| crystal | symmetry | functional | remark | energy of mixing from BAs and BSb in the F-43m structure [meV/atom] |
|---|---|---|---|---|
| cubic B₄SbAs₃ | P-43m, no. 215 | DFT (LDA) | doubtful: it includes the strain energy of another functional's geometry | 50.65 |
| tetragonal B₂SbAs | P-4m2, no. 115 | DFT (LDA) | doubtful: it includes the strain energy of another functional's geometry | 61.98 |